First-principles data

| compound | symmetry | system | theory | remark | result |
|---|---|---|---|---|---|
| Sc2In2P3F3 | C2 | - | PET-MAD-S 1.6+D3(BJ) (machine-learned potential) | - | formation energy from the elements -1.9 eV/atom |
| Nb6C5N | P-31m | - | SevenNet-0 (machine-learned potential) | - | mean atomic volume 11 Å³/atom |
| InAl4AsPSb3 | P1 | P1 order with 80% unlike pairs | DFT (PBEsol) | doubtful | direction-averaged hole mass m_h (harmonic mean) 0.181 mₑ |
| Rb2AuCuTe2 | C2/m | - | r2SCAN meta-GGA | - | direction-averaged hole mass m_h (harmonic mean) 0.401 mₑ |
| Ni8GaGe2 | Immm | - | HSE06 hybrid DFT | - | computed E_gap 0.0 eV |
| InAlSe2 | I-42d | at p = 2 GPa | HSE06 hybrid DFT | - | volume change -7.252 % |
| Si3Ge6C | R3m | -2% uniaxial strain along [0001] | PET-OMat-S (machine-learned potential) | - | strain energy per atom 4.034 meV per atom; uniaxial stress (tension positive) -3.187 GPa |
| Li2BaSiO4 | I-42m | - | rigid-ion Morse (force field) | - | bulk elastic modulus 82 GPa |